- tetragonal BaSr4Zn (space group P4/mmm, no. 123): DFT (r2SCAN) nearest neighbours (Sr–Zn) 3.43 Å, nearest neighbours (Sr–Sr) 3.68 Å, nearest neighbours (Ba–Ba) 4.09 Å
- triclinic C10H18O4Pb (space group P-1, no. 2): r2SCAN+rVV10 nearest neighbours (H–C) 1.09 Å, nearest neighbours (C–O) 1.26 Å, nearest neighbours (Pb–O) 2.40 Å
- Ag4Zn4Al (space group I4/mmm): DFT (r2SCAN) nearest neighbours (Zn–Zn) 2.70 Å, nearest neighbours (Ag–Al) 2.74 Å
- tetragonal NaPb2LaS4 (space group I4/mmm, no. 139): r2SCAN+rVV10 nearest neighbours (La–S) 2.88 Å, nearest neighbours (Na–S) 2.94 Å, nearest neighbours (Pb–S) 2.94 Å
- tetragonal UGeO4 (space group I4_1/a, no. 88): r2SCAN+U nearest neighbours (Ge–O) 1.77 Å, nearest neighbours (U–O) 2.32 Å
- monoclinic TiAu9 (space group C2/m, no. 12): DFT (r2SCAN) nearest neighbours (Au–Au) 2.83 Å, nearest neighbours (Ti–Au) 2.86 Å
- monoclinic La8Ag2Zn (space group C2/m, no. 12): DFT (r2SCAN) nearest neighbours (La–Ag) 3.01 Å, nearest neighbours (La–Zn) 3.20 Å
- orthorhombic BaCaCuGe3 (space group Fmmm, no. 69): DFT (r2SCAN) nearest neighbours (Cu–Ge) 2.36 Å, nearest neighbours (Ca–Ge) 3.30 Å, nearest neighbours (Ba–Cu) 3.38 Å
- PrYCl3 (space group C2/m): r2SCAN+rVV10 nearest neighbours (Y–Cl) 2.74 Å, nearest neighbours (Pr–Cl) 2.80 Å
- Hf3Ti3NiSb2 (space group P-62m): DFT (r2SCAN) nearest neighbours (Hf–Ni) 2.54 Å, nearest neighbours (Ti–Sb) 2.90 Å
- orthorhombic Co2RhS4 (space group Imma, no. 74): DFT (r2SCAN) nearest neighbours (Co–S) 2.25 Å, nearest neighbours (Rh–S) 2.35 Å
- tetragonal SmNi4Sn2 (space group I4/mcm, no. 140): DFT (r2SCAN) nearest neighbours (Ni–Ni) 2.48 Å, nearest neighbours (Ni–Sn) 2.53 Å, nearest neighbours (Sm–Ni) 3.02 Å
- tetragonal Cs2PaOCl5 (space group I4mm, no. 107): r2SCAN+rVV10 nearest neighbours (Pa–O) 1.84 Å, nearest neighbours (Pa–Cl) 2.63 Å, nearest neighbours (Cs–Cl) 3.65 Å
- rhombohedral CuFe2Rh3S8 (space group R3m, no. 160): DFT (r2SCAN) nearest neighbours (Cu–S) 2.25 Å, nearest neighbours (Fe–S) 2.27 Å, nearest neighbours (Rh–S) 2.36 Å
- monoclinic Sr2CrO4 (space group P2_1/m, no. 11): r2SCAN+U nearest neighbours (Cr–O) 1.74 Å, nearest neighbours (Sr–O) 2.47 Å
- trigonal Cs3Na2CeBr9 (space group P-3m1, no. 164): r2SCAN+rVV10 nearest neighbours (Na–Br) 2.74 Å, nearest neighbours (Ce–Br) 2.77 Å, nearest neighbours (Cs–Br) 3.63 Å
- tetragonal CaScB12 (space group P4/mmm, no. 123): DFT (r2SCAN) nearest neighbours (B–B) 1.62 Å, nearest neighbours (Sc–B) 2.99 Å, nearest neighbours (Ca–B) 3.01 Å
- monoclinic B2O3 (space group C2/m, no. 12): r2SCAN+rVV10 nearest neighbours (B–O) 1.36 Å
- orthorhombic HfSnSe3 (space group Pnma, no. 62): r2SCAN+rVV10 nearest neighbours (Hf–Se) 2.65 Å, nearest neighbours (Sn–Se) 2.72 Å
- orthorhombic BaY3F11 (space group Pmma, no. 51): DFT (r2SCAN) nearest neighbours (Y–F) 2.17 Å, nearest neighbours (Ba–F) 2.41 Å
- orthorhombic V11Mo (space group Immm, no. 71): DFT (r2SCAN) nearest neighbours (V–V) 2.56 Å, nearest neighbours (V–Mo) 2.59 Å
- rhombohedral Hf2CSb (space group R-3m, no. 166): DFT (r2SCAN) nearest neighbours (Hf–C) 2.30 Å, nearest neighbours (Hf–Sb) 3.02 Å
- orthorhombic GdNiGeSi (space group Cmcm, no. 63): DFT (r2SCAN) nearest neighbours (Ni–Si) 2.30 Å, nearest neighbours (Ni–Ge) 2.32 Å, nearest neighbours (Gd–Ge) 3.07 Å
- LaNi2Sn (space group Pnma): DFT (r2SCAN) nearest neighbours (Ni–Ni) 2.46 Å, nearest neighbours (Ni–Sn) 2.55 Å, nearest neighbours (La–Ni) 2.90 Å